- monoclinic ZrO2, pair made of carbon at the oxygen position and strontium at the zirconium position (C_O–Sr_Zr), charge -1, spin 1/2, on the O site with 3 Zr at a mean 2.09 Å, about C1 symmetry, nucleus: Zr with 7 O at 2.05 to 2.27 Å, 3.13 Å from the atom with the most spin: r2SCAN on HSE06 geometries (remark: the isotropic part is numerically unsure by about 3 MHz; the isotropic part lacks core polarization; in a test radical the isotropic part was over 25% off the all-electron value) a_iso(⁹¹Zr) -14.3 MHz
- HfZrO4 (space group Pc), W on Hf's site next to interstitial H, polar orthorhombic phase, Hf and Zr in alternate (001) planes, charge +1, spin 1, about C1 symmetry, nucleus: Zr with 7 O at 2.03 to 2.27 Å, 3.37 Å from the atom with the most spin: r2SCAN on HSE06 geometries (remark: hardly checked against measurements for such a metal; the isotropic part is numerically unsure by about 3 MHz; the isotropic part lacks core polarization; in a test radical the isotropic part was over 25% off the all-electron value) a_iso(⁹¹Zr) -6.74 MHz